compound  system  functional  remark  molecular ΔE_ads (negative for binding) [eV]
wurtzite CoO(0001) with 5.7 bridging OH per nm² (a model of cobalt's native oxide), carrying the product of O-H* + Mo(NMe2)4 → O-Mo(NMe2)3* + HNMe2  H2 adsorbed, simulation cell cross-section 1.40 nm²  rev-vdW-DF2//r²SCAN+rVV10  not checked against measurements; the precursor's own reaction is doubtful; the reference surface relaxed to a lower form; this method nearly closes the oxide's gap  -0.08
disordered RuO2 layer on Ru(0001), with 3.8 OH per nm² (a model of ruthenium's native oxide)  H2O adsorbed on a full inhibitor layer of (dimethylamino)trimethylsilane (bound by SiMe3(NMe2) + H* → SiC3H9* + C2H7N; 2.5 per nm²), 1.57 nm² cell  RPBE//r²SCAN+rVV10  r2SCAN+rVV10 missed its lab check on layers' densities and losses; its electronic state is in doubt; one patch of a glass that a learned potential made  -0.19